Calculated properties

formula  system  functional  bond order (Wiberg) of the B–N linkage to the departing fragment  intrinsic atomic orbital partial charge on the central boron atom [e]  IAO charge on the leaving N [e]
the fourth transition state in the aqueous cleavage of the B-N bond of B(NH2)2-NHB(NH2)2 (a cluster model of boron nitride) by HF  3 further explicit waters, etchant at 1 mol/L, associative path; at this point: B-N breaks  ωB97M-V/SMD//B3LYP-D4  0.24  0.88  -0.79